Computed values

Within RPBE on r2SCAN geometries, vacancy-assisted K migration in NiSi$_2$ (nickel disilicide) in Fm$\bar{3}$m (Si sublattice, paired with V_Si, rich limits at the elemental references or the onset of spontaneous vacancy formation, other compounds not considered) (remark: the same calculation in r2SCAN missed its lab check; diffusion in real samples may be far faster) is found to have an activation energy of diffusion with equilibrium vacancies (Ni-rich) of 0.45 eV and an activation energy of diffusion with equilibrium vacancies (Si-rich) of 0.92 eV.
Within RPBE on r2SCAN geometries, substitutional Na on the Mo site in MoN (molybdenum mononitride) in Pnma (rich limits from the elemental reference phases or the onset of spontaneous vacancy formation, neglecting secondary compound phases) (remark: not checked against measurements; the perfect host can distort, which makes this less sure) is found to have a solution energy (Mo-rich, Na from bulk Na) of 0.82 eV and a solution energy (N-rich, Na from bulk Na) of 0.38 eV.
A substitutional Al dopant neighboring Ni at an interstitial site in diamond cubic elemental silicon in Fd$\bar{3}$m (total spin moment of 1 μB in the 0 charge state and 0 μB in the -1 charge state) was studied in DD-r2SCAN (remark: such barriers missed their lab check, and real ones can be far lower), where its Marcus capture barrier (hole capture at charge -1) equals 0.63 eV.
A Zn atom (bonded to 4 O; 3.88 Å from the defect) at an O vacancy with one H 3.0 Å away (charge -1; as H on metal; the missing O was bonded to 1 In, 1 Ga and 1 Zn; the metals nearest to the vacant site are Zn at 1.6 Å, In at 2.0 Å, Ga at 2.5 Å, Zn at 3.1 Å and Zn at 3.5 Å) in a-InGaZnO$_4$ obtained at a quenching rate of 270 K ps⁻¹ was studied in r2SCAN (remark: such values missed their lab check; a learned potential made the glass; it may ionize in a larger cell; metals trap two of the electrons, and in HSE06 such forms are almost never as stable as charge +1; includes a lasting rearrangement of the glass; the sign means little, as η is near 1), where its quadrupole coupling C_Q of ⁶⁷Zn equals 29.5 MHz and its field-gradient asymmetry η equals 0.94.
Within r2SCAN, the 12 O atoms (those within 4 Å of the defect) at an O vacancy holding one H (charge -1; as H on metal; the missing O was bonded to 2 Ga and 1 Zn; nearest metals Zn at 1.7 Å, Ga at 1.9 Å, Zn at 2.5 Å, Zn at 3.0 Å and Ga at 3.1 Å) in Ga-Zn-O in the amorphous phase (Ga:Zn at. ratio 1:1) (remark: not checked against measurements; a learned potential made the glass; metals trap two of the electrons; includes a lasting rearrangement of the glass; without the cell's charged background, about 0.2 eV higher per unit of positive charge) is found to have a mean initial-state O 1s binding-energy shift (relative to the same atoms without the defect) of -0.05 eV.
Within rev-vdW-DF2 with HSE06 band edges, substitutional Rh on the Nb site in rhombohedral lithium metaniobate in R3c (each chemical potential set to the energy per atom of the pure element) (remark: not checked against measurements) is found to have a formation energy with Fermi level in mid gap of 8.35 eV and a most stable charge with Fermi level in mid gap of -1 e.
Within r2SCAN ΔSCF on HSE06 geometries, an O atom (bonded to 3 Al at 1.76 to 1.86 Å; 3.3 Å from the defect's centre; 1.7 Å into the amorphous Al2O3 from the interface) at a Ga dangling bond (backed by three As) with added F (charge 0; 0.6 Å into the In0.5Ga0.5As from the interface) in a stack of Al$_2$O$_3$/In$_{0.5}$Ga$_{0.5}$As(110) (remark: atoms' shifts narrowly missed their lab check; one small model of the interface; the alloy is an ordered stand-in) is found to have a core-level O 1s binding-energy shift (relative to the mean line inside the amorphous Al2O3 without the defect) of -0.76 eV.
Within DD-r2SCAN, substitutional Ga on the In site neighboring F at an interstitial site in bixbyite diindium trioxide (most stable geometry for each charge state) (remark: the supercell may bias an open shell's anisotropy; not checked against measurements) is found to have a slope of the formation energy with tensile biaxial strain in the (001) plane (charge 0, minimum over orientations) of -20 meV/%, a slope of the formation energy with tensile biaxial strain in the (001) plane (charge 0, maximum over orientations) of 20 meV/%, a slope of the formation energy with tensile strain under uniaxial stress along [110] (charge 0, minimum over orientations) of -56 meV/% and a slope of the formation energy with tensile strain under uniaxial stress along [110] (charge 0, maximum over orientations) of 42 meV/%.
Within CCSD(T)//ωB97X-D3(BJ), the gas-phase dissociation YCl2(OiPr) → YCl2 + OiPr (remark: not checked against measurements) is found to have a bond dissociation energy at 0 K of 5.26 eV.
The reaction Si-C + H2S → Si-SH + H-C of one molecule with one Si-C bond in amorphous SiOCN with 11% H (modelled as Si40O40N18C10H14) (at one 2.03 Å bond picked for a low transition state, with the attacked Si bonded to 1 O, 1 N and 2 C, and the leaving C to 4 Si at angles of 99°, 115° and 116° to the bond) was studied in r2SCAN+rVV10 (remark: not checked against measurements; the glass is a bond-switching model), where its energy of the molecule beside the bond before it reacts (relative to the free gas and the empty glass) equals -0.57 eV.
Within rev-vdW-DF2//r2SCAN+rVV10, GaN(0001) with OH on three of every four top Ga atoms and H$_2$O on the fourth, with adsorbed TaCl$_5$ (adsorbed without dissociation, 0.95/nm²) (remark: not checked against measurements; the slab has an unscreened polarization field; the surface is metastable, as it has a lower form; a bond of the surface opens) is found to have an adsorption energy (negative if bound) of -1.65 eV.
Within HSE06 at r2SCAN's lattice, substitutional Ge on the Al site neighboring substitutional Si on the Al site in 2H-aluminium nitride (charge -2, Cs symmetry, local vibrational mode: the only one, mainly a stretch of N-Si) is found to have a harmonic wavenumber (72-site cell, one k-point) of 1037 cm-1.
Interstitial N diffusion in cubic boron monoarsenide in F$\bar{4}$3m (path: the lowest for long-range travel, charge +1) was studied in HSE06 (remark: not checked against measurements), where its lowest principal value of the saddle's elastic dipole less the ground state's orientation average (positive if it expands the crystal) equals -9.2 eV, its middle principal value of the saddle's elastic dipole less the ground state's orientation average (positive if it expands the crystal) equals -3.7 eV and its highest principal value of the saddle's elastic dipole less the ground state's orientation average (positive if it expands the crystal) equals 8.6 eV.
Within spin-polarized r2SCAN+rVV10 on geometries relaxed without spin, a ferroelectric Pca2_1 Hf$_{0.5}$Zr$_{0.5}$O$_2$(001) film sandwiched between Ti-terminated TiN(111) electrodes under short-circuit conditions (8 cation planes thick, ordered alloy, rock-salt TiN strained to fit the film, abrupt single-domain model, polarization counted from cubic fluorite, with Ru in place of the metal of the electrode's first plane at its top interface, at the top electrode) (remark: the same calculation in r2SCAN+rVV10 missed its lab check; includes any change in the interface's bonding) is found to have a change in the electron barrier on polarization switching (pointing away from the electrode minus toward it) of -1.34 eV.
Within r2SCAN+rVV10, ZrO$_2$ in the tetragonal P42/nmc structure with Al replacing 12.5% of the cations, charge-balanced by vacancies on 3.12% of the O sites (in-plane cell vectors of the polar phase's (001) plane scaled by -2% biaxial strain, own orientation of lowest energy, one special quasi-random Zr$_{28}$Al$_4$O$_{62}$ cell) (remark: the tetragonal cell is distorted, and is tetragonal only on average) is found to have a volume per cation site of 32.81 Å³ and a mean in-plane stress (positive if tensile) of -2.8 GPa.
a slab model of the antipolar orthorhombic Pbca ZrO$_2$ (010) surface (free-standing, 5 cation layers) (indices based on a 10.1 × 5.3 × 5.1 Å unit cell, bare surfaces) was studied in one-shot HSE06 on r2SCAN+rVV10 orbitals and geometries (remark: not checked against measurements; it may have no barrier to the lower form; only metastable), where its surface energy (mean of both faces) equals 1.55 J/m2 and its energy relative to the bulk monoclinic (P21/c) phase equals 549.8 meV per cation.